ordered Li3As0.5P0.5 (P-6m2) was studied in r2SCAN, where its bulk modulus K equals 38 GPa.